First-principles data

According to DFT (PBEsol), rhombohedral TiMo4 intermetallic (space group #166) has a volume of 15.3 Å³ per atom.

At the r2SCAN meta-GGA level, a (110)-oriented surface of tetragonal Ti3TaCoAl5 intermetallic (space group #99) (5.9 Å thick layer) (remark: doubtful: the cells may be in different spin or electronic states, so their differences needn't come from the stated change) shows a density of states within about 0.2 eV of the Fermi energy of 0.869 states/eV per atom.

At the HSE06+D3(BJ) level, a nanosheet of monoclinic SnHf3Se6Te2 (space group #8) (1-layer slab) shows a density of states within about 0.2 eV of the Fermi energy of 0.077 states/eV per atom.

At the optPBE-vdW level, the (11-20) surface of InGa2B2Sb5 (space group R3m) (6.1 Å film) shows an electron work function of 4.25 eV.

At the HSE06 hybrid DFT level, orthorhombic Ta2MoPt5 intermetallic (space group #65) shows a density of states within about 0.4 eV of the Fermi energy of 0.451 states/eV per atom and a Mo3Pt5–Ta3Pt5 mixing energy (Cmmm endmembers as reference) of -139.3 meV per atom.

At the HSE06 hybrid DFT level, triclinic NiNa4TeO6 (space group #2) shows a calculated largest eigenvalue gap in the neighborhood of the Fermi level of 3.920 eV, a calculated HOMO-LUMO gap of 3.920 eV and a maximum site-projected spin moment of 1.736 Bohr magnetons.

At the HSE06 hybrid DFT level, W substituting for Nb in Rb2NbSeCl5 (space group I4mm) (1 in 4) shows a calculated HOMO-LUMO gap of 1.853 eV, a net spin magnetization integrated over the cell of 1 Bohr magnetons and a maximum site-projected spin moment of 0.905 Bohr magnetons.

At the DFT (PBEsol) level, orthorhombic barium aluminum germanide Ba3Al2Ge2 (space group #71) shows an E_form of -0.49 eV per atom.

At the HSEsol level, the (001) orthorhombic thallium palladium selenide Tl2Pd3Se4 surface (space group #69) (12.0 Å thick layer) shows an ionisation energy of 5.08 eV.

According to r2SCAN meta-GGA, monoclinic IrNiCuAg4 intermetallic (space group #8) has a density of states within about 0.4 eV of the Fermi energy of 0.724 states/eV per atom and an IrNiCu5–IrNiAg5 mixing energy (Cm endmembers as reference) of 48.95 meV per atom.

At the DFT (PBEsol) level, the (010) laurionite-type HPbOI surface (6.3 Å thick layer) shows a specific surface energy of 0.29 J/m2.

At the SCAN+rVV10 level, the (100) surface of BaAg3Sb2 (space group C2/m) (7.9 Å film) (remark: doubtful: it includes the strain energy of another functional's geometry) shows a specific surface energy of 0.83 J/m2.